First-principles data

FeLa<sub>2</sub>O<sub>4</sub> (I4/mmm) / MS1 / near-Fermi-level density of states (DOS, window half-width ≈ 0.2 eV): 0.336 states/eV per atom / spin polarization near E<sub>F</sub>: -61.40 % / max. atomic spin moment m<sub>s</sub>: 2.386 Bohr magnetons
Sn<sub>3</sub>Te<sub>4</sub> (C2/m) / WC / near-Fermi-level density of states (DOS, window half-width ≈ 0.2 eV): 0.545 states/eV per atom
In3GaNAs3 (R3m), at 4 GPa / LDA / near-Fermi-level density of states (DOS, window half-width ≈ 0.2 eV): 0.128 states/eV per atom
MoNi<sub>4</sub> (I4/m), biaxially strained by +2% in the (110) plane / LDA / near-Fermi-level density of states (DOS, window half-width ≈ 0.2 eV): 1.067 states/eV per atom
Ir<sub>3</sub>Sc<sub>4</sub> (R-3m), uniaxially strained by +1% along [11-20] / r2SCAN / near-Fermi-level density of states (DOS, window half-width ≈ 0.2 eV): 0.585 states/eV per atom / strain-induced change in total energy: 0.782 meV atom⁻¹ / σ<sub>uniaxial</sub> (tensile > 0): 1.312 GPa
Ti3MoCo2Si3 (Amm2), +2% biaxial strain in the (001) plane / HSE06 / near-Fermi-level density of states (DOS, window half-width ≈ 0.2 eV): 0.381 states/eV per atom / strain-induced change in total energy: 11.79 meV atom⁻¹ / half-trace of the in-plane stress tensor (compression negative): 6.838 GPa
Au7Al3 (C2/m), on the lattice of Pd7Al3 / PBEsol / near-Fermi-level density of states (DOS, window half-width ≈ 0.2 eV): 0.229 states/eV per atom
ZrTiSSe3 (Pm), +0.5% uniaxial strain along [001] / rev-vdW-DF2 / near-Fermi-level density of states (DOS, window half-width ≈ 0.2 eV): 0.177 states/eV per atom / strain-induced change in total energy: 0.161 meV atom⁻¹ / σ<sub>uniaxial</sub> (tensile > 0): 0.518 GPa
Ga<sub>4</sub>ScV<sub>2</sub> (I4/mmm), P = 8 GPa / LDA / near-Fermi-level density of states (DOS, window half-width ≈ 0.2 eV): 0.518 states/eV per atom
PdSe<sub>2</sub>Sn<sub>6</sub> (P-62m) / r2SCAN / near-Fermi-level density of states (DOS, window half-width ≈ 0.2 eV): 0.391 states/eV per atom
Ni<sub>2</sub>PdSn<sub>2</sub> (P3m1), biaxially strained by +1% in the (0001) plane / r2SCAN / near-Fermi-level density of states (DOS, window half-width ≈ 0.2 eV): 0.436 states/eV per atom / strain-induced change in total energy: 2.862 meV atom⁻¹ / half-trace of the in-plane stress tensor (compression negative): 2.911 GPa
TaRu (P4/mmm), at 4 GPa / MS-B86bl / near-Fermi-level density of states (DOS, window half-width ≈ 0.2 eV): 0.947 states/eV per atom / average band velocity magnitude at E<sub>F</sub>: 5.141 10⁵ m/s